crystal & symmetry & case & method & remark & WF [eV] \\
\hline
(100) SrAg$_2$Zn$_2$ surface & P4/nmm & 6.7 Å film & DFT-PBEsol & - & 3.5 \\
(11-20) ScPt$_4$Al$_3$ surface & R-3m & 10.7 Å film & HSE12s & - & 4.7 \\
Ta5Mn4Fe & P4/mmm & (110) surface, 8.6 Å film & DFT-r2SCAN & doubtful & 4.8 \\
(100) LaPdGe$_2$Si surface & I4mm & 8.9 Å film & DFT-PBEsol & - & 3.8 \\
Hf$_2$NbTe$_6$ & - & freestanding sheet & DFT-HSE06 & - & 4.7 \\
SrPdSi3 & I4mm & (100) surface, 6.4 Å film & HSEsol & - & 3.9 \\
(101) Rh$_2$In$_2$Sn surface & P4/mbm & 11.4 Å film & DFT-HSE06 & - & 4.4 \\
ordered ZrSe$_{1.5}$Te$_{0.5}$ & - & V$_\text{Se}^{0}$ (site 1 of 3) in a sheet, 36-atom cell & DFT-r2SCAN & doubtful & 4.8 \\
Ti5Sb & Cmmm & (010) surface, 13.0 Å film & DFT-r2SCAN & - & 4.4 \\
CaIr2B2 & Fddd & (010) surface, 9.2 Å film & rMS-RPBEl & - & 4.3 \\
(110) Y$_4$AuAl$_3$ surface & P4/mmm & 5.0 Å film & r²SCAN+SOC & - & 3.1 \\
(111) L12-ordered CoPt$_3$ surface & - & 6.6 Å film & optB86b-vdW & - & 5.6 \\
YScAuAg & - & (110)-oriented film, about 10 Å thick, with Zn for the outermost Ag & DFT (LDA) & - & 3.7 \\
Ni$_2$AuCu$_8$ & - & (001)-oriented film, about 11 Å thick (on the ordered crystal's own axes), with Li for the outermost Cu & HSE03 & - & 3.2 \\
(100) Pd$_4$Au$_5$ surface & I4/mmm & 17.0 Å film & HSE03 & - & 4.9 \\
boron monoselenide (BSe) & - & Si$_\text{B}$ in a sheet, 1 in 32 & HISS & doubtful & 2.5 \\
(11-20) ordered Sr$_{0.375}$Ca$_{0.625}$ surface & R-3m & 8.0 Å film & optB88-vdW & - & 2.6 \\
(10-10) Ba$_2$Pt$_3$Zn$_6$ surface & P-62m & 6.8 Å film & r²SCAN+SOC & - & 2.7 \\
Fe$_3$Co$_4$ & - & (001)-oriented film, about 10 Å thick ({100} on the underlying cubic axes) & DFT-HSE06 & - & 4.0 \\
(100) BaMgAg surface & P4/nmm & 11.7 Å film & vdW-DF-cx & - & 2.9 \\
(110) YAu$_8$Al$_2$ surface & C2/m & 4.0 Å film & DFT-HSE06 & - & 4.5 \\
NbIr$_2$Cu & - & (100)-oriented film, about 8 Å thick ({110} on the underlying tetragonal axes) & TM & - & 4.6 \\
BaAg$_2$Al & - & (11-20)-oriented film, about 11 Å thick (on the ordered crystal's own axes), with Au for the outermost Ag & BEEF-vdW & - & 3.5 \\
Sc$_2$PtPd & - & (110)-oriented film, about 9 Å thick, with Ru for the outermost Pd & DFT (LDA) & - & 4.2 \\
(11-20) Ba$_2$Pt surface & R-3m & 9.0 Å film & DFT-r2SCAN & - & 2.3 \\
InSb$_5$Se$_4$Te$_5$ & - & In$_\text{Te}^{0}$ (site 3 of 5) in a sheet, 30-atom cell & DFT-r2SCAN & doubtful & 4.2 \\
TaW3N4 & P-6m2 & (11-20) surface, 5.7 Å film & r²SCAN+SOC & - & 4.6 \\
(100) FrAgF$_5$ surface & C2/m & 8.9 Å film & DFT-r2SCAN & - & 8.7 \\
(110) PdNiIn$_2$ surface & Fm-3m & 9.0 Å film & DFT-PBEsol & - & 4.6 \\
(010) AgCu$_9$ surface & C2/m & 7.2 Å film & HISS & - & 4.3 \\
(10-10) La$_6$In$_2$Sb surface & P-62m & 22.6 Å film & DFT (LDA) & - & 3.1 \\
SbSe$_2$ & - & freestanding sheet & DFT (LDA) & - & 5.5 \\